| Crystal | Symmetry | System | Method | Remark | Result |
|---|---|---|---|---|---|
| amorphous InGaZnO4 (cooled at 270 K/ps) | - | Zn atom (bonded to 4 O; 3.92 Å from the defect) at interstitial H (charge -1; as H on metal; nearest metals Zn at 1.6 Å, In at 1.9 Å, Zn at 2.9 Å, In at 3.1 Å and Ga at 3.2 Å) | LAK on r2SCAN geometries | such values missed their lab check; a learned potential made the glass; usually not the lowest form at this charge | QCC C_Q for Zn-67 25.4 MHz |
| alpha-quartz silicon(IV) oxide | P3221, no. 154 | nearest-neighbor B(Si)–C(O) pair, charge -1, spin 1, about C1 symmetry, nucleus: O with 2 Si at 1.60 to 1.64 Å, 2.84 Å from the atom with the most spin | PBEsol on HSE06 geometries | - | ¹⁷O A_iso -3.24 MHz; ¹⁷O anisotropic hfi parameter (A∥ − a)/2 -2.25 MHz; ¹⁷O NQCC -4.85 MHz; Voronoi spin population of the atom 0.035 electrons |